Ag₂CdIn₂S₅(107) surface in I4̄2d | DFT (r2SCAN) (remark: may be polar) | surface energy σ 0.5 J/m^2
B₂FeMn₂ in Cmmm | DFT (r2SCAN) | density 6.86 g/cm^3 | signed distance to the hull of all other phases (positive above) 67 meV/atom | cohesive energy of the solid 5.01 eV per atom | total DOS at the Fermi energy 0.42 per eV per atom
Ag₃AsSe₄ in Pmn2₁ | DD-RSH-CAM with spin-orbit coupling | calculated energy gap 1.1 eV
AuCs₂Pd₂ in R3̄m | DFT (r2SCAN) (remark: the magnetic order is undecided) | magnetic moment per atom 0.0 μB per atom